Compound, Case, Functional, Remark, Number of contacts per unit area between film Al and electrode Pt atoms [per nm²], d_min(Al_film–Pt_electrode) [Å], "Average Al–Pt contact length (Al in the film, Pt in the electrode) [Å]", Number of contacts per unit area between film Sc and electrode Pt atoms [per nm²], d_min(Sc_film–Pt_electrode) [Å], "Average Sc–Pt contact length (Sc in the film, Pt in the electrode) [Å]"
a shorted capacitor of wurtzite Al0.67Sc0.33N (0001) between Pt(111) electrodes, "8 cation planes thick, ordered alloy with zigzag chains of the rarer cation, fcc Pt strained to fit the film, abrupt single-domain model, with 1/3 N removed and 1/3 O added for each outermost cation at its top interface, polarized toward the top interface, at the interface that the polarization points toward", r²SCAN+rVV10, not checked against measurements, 14.5, 2.42, 2.66, 10.9, 2.77, 2.84